r²SCAN+rVV10 predicts that Ag2ZnSiTe4 (I-42m) has a bulk over shear modulus of 3.15, a longitudinal sound speed of 3.51 km/s, a transverse sound speed of 1.66 km/s, a mean sound speed of 1.87 km/s, a Debye temperature of 180 K and a minimum lattice thermal conductivity of 0.40 W/(m K).

r²SCAN+U predicts that BaMn2V2O8 (R-3) has a bulk over shear modulus of 1.87, a longitudinal sound speed of 5.21 km/s, a transverse sound speed of 2.91 km/s, a mean sound speed of 3.24 km/s, a Debye temperature of 407 K and a minimum lattice thermal conductivity of 1.1 W/(m K).